Simulation summary

Q: What does LDA give for a sheet of TiSSe in P3m1 (2 layers)?
A: The near-Fermi-level density of states (DOS, window half-width ≈ 0.2 eV) is 0.249 states/eV per atom.

Task: estimate the LDA result for a sheet of AsBrV in P3m1 (1L).
Answer: near-Fermi-level density of states (DOS, window half-width ≈ 0.2 eV) 1.115 states/eV per atom, DOS spin polarization near E_F 51.22 % and maximum site-projected spin moment 0.655 Bohr magnetons

Task: estimate the LDA result for the (11-20) facet of Cd2SSe in R-3m (6.0-Å-thick slab) (remark: doubtful).
Answer: near-Fermi-level density of states (DOS, window half-width ≈ 0.2 eV) 0.398 states/eV per atom

Task: estimate the PW91 result for AuGeSc in P4/nmm (remark: doubtful).
Answer: near-Fermi-level density of states (DOS, window half-width ≈ 0.2 eV) 0.392 states/eV per atom

Q: What does revPBE give for the (110) facet of B2 AgSc (9.6-Å-thick slab)?
A: The near-Fermi-level density of states (DOS, window half-width ≈ 0.2 eV) is 1.074 states/eV per atom.

Q: What does LDA give for S2Se2SnV in Pm?
A: The near-Fermi-level density of states (DOS, window half-width ≈ 0.2 eV) is 0.476 states/eV per atom, the DOS spin polarization near E_F is 35.98 % and the maximum site-projected spin moment is 0.848 Bohr magnetons.

Task: estimate the PBEsol result for the (110) surface of Fe5CoNi4 in P2/m (4.3 Å film).
Answer: near-Fermi-level density of states (DOS, window half-width ≈ 0.2 eV) 1.087 states/eV per atom, DOS spin polarization near E_F -68.42 % and maximum site-projected spin moment 2.840 Bohr magnetons

Task: estimate the LDA (VWN) result for the (010) facet of MnNbP in Pnma (7.1-Å-thick slab).
Answer: near-Fermi-level density of states (DOS, window half-width ≈ 0.2 eV) 0.950 states/eV per atom, DOS spin polarization near E_F -19.34 % and maximum site-projected spin moment 2.493 Bohr magnetons

Q: What does r2SCAN+rVV10 give for the (001) facet of Cu4Ni in C2/m (16.3-Å-thick slab)?
A: The near-Fermi-level density of states (DOS, window half-width ≈ 0.2 eV) is 0.453 states/eV per atom.

Q: What does PBE give for the (110) facet of B2 CoSi (5.9-Å-thick slab) (remark: doubtful)?
A: The near-Fermi-level density of states (DOS, window half-width ≈ 0.2 eV) is 0.606 states/eV per atom and the maximum site-projected spin moment is 0.291 Bohr magnetons.

Q: What does r2SCAN+rVV10 give for the (10-10) facet of melonite (NiTe2) (13.3-Å-thick slab)?
A: The near-Fermi-level density of states (DOS, window half-width ≈ 0.2 eV) is 0.494 states/eV per atom.

Q: What does PBEsol give for the (001) facet of IrNbSi in Pnma (3.6-Å-thick slab)?
A: The near-Fermi-level density of states (DOS, window half-width ≈ 0.2 eV) is 1.052 states/eV per atom.